Calculated properties

formula  symmetry  theory  result
YPd₂B₂C (yttrium palladium borocarbide)  I4/mmm, #139  DFT (r2SCAN)  ρλ along the c-axis 10.32 10⁻¹⁶ Ω m²
NaMg2AlS4  I-42m  hybrid DFT (HSE06)  calculated direct band gap 4.531 eV